First-principles data

rev-vdW-DF2 gives the reaction Rh(CH2CHCH2)(CO)2* → Rh(CH2CHCH)(CO)2* + H* on Rh(111) precovered with 2.0 CH2CHCH2 per nm² (1.01 nm² cell) (remark: this method missed its lab check on clean surfaces' barriers) an intrinsic activation energy of the surface step, from the adsorbed reactant of 0.78 eV, a TS energy vs. gas-phase reactant of -2.42 eV and a transition-state energy relative to that on the clean surface, both referenced to the gas phase of 0.16 eV.